According to HSE06+rVV10 on r2SCAN+rVV10 geometries, one Ag atom on free-standing monolayer graphene with a single C vacancy at 4% biaxial stretching (remark: the same calculation in r2SCAN+rVV10 missed its lab check) has a depth of the deepest binding site below the free-atom energy (positive if bound) of 2.70 eV, a transition-state energy for penetration relative to the free atom of -0.99 eV, a ΔE_min (ref. adatom on pristine sheet) of -2.52 eV and an energy of the penetration transition state referenced to the adatom on the pristine sheet of -0.81 eV. According to HSE06 ΔSCF on r2SCAN+rVV10 geometries, a Br atom (bonded to Si of the surface; accepting an H bond from N) of reacted HfBr4 (split into Br3Hf (on N) and Br (on Si)) on amorphous Si3N4 with 4.3 NH2 and 4.3 NH per nm² (coverage 0.86 per nm²) (remark: not checked against measurements; one small patch, and a learned potential made the glass; the surface is metastable, as it has a lower form; other products may be lower) has a Br 3d5/2 core-level shift (CLS) from the line of Br bound to Hf in gas-phase HfBr4 of -2.81 eV. At the scalar-relativistic r2SCAN level, an isolated pair of neutral As and Xe atoms (lowest electronic state found, spin-unrestricted) shows a N↑ − N↓ at 2.4 Å separation of 1, a N↑ − N↓ at 2.6 Å separation of 3, a N↑ − N↓ at 2.8 Å separation of 3, a N↑ − N↓ at 3 Å separation of 3, a N↑ − N↓ at 3.25 Å separation of 3 and a N↑ − N↓ at 3.5 Å separation of 3. At the r2SCAN with HSE06 band edges + a polaron self-interaction correction level, substitutional Ba on the Hf site in HfO2 (space group Pca21, No. 29) (remark: a charge may not be stable; such peaks were too low in GaN) shows an emission maximum assuming radiative electron capture by a center of charge -1 of 3.16 eV. According to rev-vdW-DF2, C2* decomposition to 2 C* over molybdenum (110) (remark: this method missed its lab check) has an Ea from the adsorbed reactant of 1.78 eV. At the LAK on r2SCAN geometries level, an O atom (bonded to 1 In, 1 Ga and 2 Zn; 2.59 Å from the defect) at an O vacancy holding two H (charge 0; as two H on metals; the missing O was bonded to 2 In and 1 Zn; nearest metals In at 2.0 Å, Zn at 2.1 Å, In at 2.1 Å, Zn at 3.6 Å and Zn at 3.6 Å) in amorphous InGaZnO4 of low density (5.53 g/cm³) (remark: such values missed their lab check; a learned potential made the glass; the sign means little, as η is near 1) shows an oxygen-17 quadrupolar coupling C_Q of -2.59 MHz. According to r2SCAN-D4//ωB97X-D3(BJ), the gas-phase dissociative electron attachment e⁻ + SiH2F → SiHF⁻ + H (remark: not checked against measurements) has a reaction threshold energy from thermochemistry at 0 K of 1.76 eV. At the DD-PBE0 on HSE06 geometries level, a vacancy of Si in zinc-blende SiGe (space group F-43m) (an ordered alloy, charge +1, spin 1/2, about C3v symmetry, nucleus: Si with 4 Ge at 2.40 Å, 4.68 Å from the atom with the most spin, mean of 3 alike) (remark: sensitive to the k-mesh; the isotropic part lacks core polarization) shows an isotropic HFCC of ²⁹Si of 2.33 MHz and an anisotropic HF interaction constant b for ²⁹Si (defined by A∥ = a + 2b) of -0.41 MHz. At the DD-PBE0 on r2SCAN+rVV10 geometries level, rutile TiO2 with 1 Ti replaced by Y and 1 by Sb in a supercell of 8 formula units (lowest arrangement found, stress-free, space group C2/m) (remark: not checked against measurements) shows a calculated E_gap of 3.65 eV. At the RPBE level, Li2PdGa (space group F-43m, No. 216) (remark: not checked against measurements) shows a squared Drude plasma energy of 50.7 eV². According to rev-vdW-DF2, the dissociation of Si(CH3)2(OC(CH3)(CHC(CH3)(O)))* into Si(CH3)(OC(CH3)(CHC(CH3)(O)))* and CH3* on Ir(111) has a d(Si–C) at the transition state for the bond being cleaved of 2.05 angstrom, an abs(ν_imag) at the TS, rigid slab of 102 1/cm, a net Bader charge of the adsorbate at the transition state of 0.31 e and a ZPE difference between transition state and initial state of -0.04 eV. At the r²SCAN level, an O atom (bonded to 3 In and 1 Ga; 2.74 Å from the defect) at an O vacancy holding two H (charge 0; as two H on metals; the missing O was bonded to 4 In; nearest metals In at 1.9 Å, In at 2.4 Å, In at 2.6 Å, In at 3.5 Å and In at 3.6 Å) in amorphous In-Ga-Zn-O (In:Ga:Zn = 2:1:1) (remark: not checked against measurements; a learned potential made the glass; includes a lasting rearrangement of the glass; with the core hole its sign may differ) shows an initial-state O 1s binding energy relative to the average for oxygen in the defect-free film of 0.26 eV and an initial-state contribution to the O 1s binding energy shift, referenced to the same atom with no defect present of 0.03 eV. According to LAK ΔSCF on r2SCAN geometries, an O atom (neighbours In at 2.17 Å (which has 5 O), In at 2.19 Å (6 O), In at 2.26 Å (5 O), In at 2.28 Å (5 O)) in amorphous In-Zn oxide (In:Zn = 5:1) (defect-free, quenched sample 1) (remark: not checked against measurements; a learned potential made the glass) has a XPS chemical shift ΔEb of the O 1s level relative to its mean in the defect-free film of 0.29 eV. At the RPBE//rev-vdW-DF2 level, layer of Al adatoms on the (111) surface of Cu (0.9 nm² cell) (remark: not checked against measurements; lies above a mixture of thinner and denser layers in rev-vdW-DF2) shows an E_form per adsorbate (mean, 4.4 nm⁻², μ_Al = bulk Al) of 0.07 eV, an E_form per adsorbate (mean, 6.7 nm⁻², μ_Al = bulk Al) of -0.09 eV, an E_form per adsorbate (mean, 8.9 nm⁻², μ_Al = bulk Al) of -0.12 eV and an E_form per adsorbate (mean, 11.1 nm⁻², μ_Al = bulk Al) of -0.22 eV. According to rev-vdW-DF2, the reaction Mo(OH)* + H* → Mo* + H2O* on Mo/N-terminated β-Mo2N(001) (remark: this method missed its lab check; the saddle is only one stage's, and another may be higher; a much lower path may exist; DFT didn't follow the whole path) has an energy barrier measured from the isolated adsorbed reactants of 2.01 eV. At the LDA on r2SCAN+rVV10 geometries level, an unsupported (100) thin film of brookite-phase TiO2 with 6 cation layers (indexed on a 9.2 × 5.4 × 5.1 Å cell, at -2% biaxial strain, bare) (remark: not checked against measurements) shows a surface energy per unit area (mean of both faces, relative to the equally strained crystal) of 1.37 J/m^2 and a magnitude of the vacuum-level offset between the two faces of 0.00 eV.